Computed values

PBEsol predicts that cubic double perovskite Sr₂AlNbO₆ has a B0 of 181 GPa. rVV10 gives Sr2InBi5 (Cmmm) a B0 of 39 GPa. PBEsol gives InGaAl₄As₄P₂ (Cm) a B0 of 73 GPa. r2SCAN gives μ-phase Ta₆Ni₇ a B0 of 234 GPa. PET-OMat-S (machine-learned potential) gives MnNi (Cmmm) a B0 of 169 GPa. HSE06 gives WPd₁₂ (Im3̄) a B0 of 163 GPa. PBEsol predicts that Ga5P2AsSb2 (I-4m2) (on the lattice of In5P2AsSb2) has a B0 of 19 GPa. MACE-MPA-0 (machine-learned potential) predicts that SrSnS₃ (Pm3̄m) has a B0 of 60 GPa.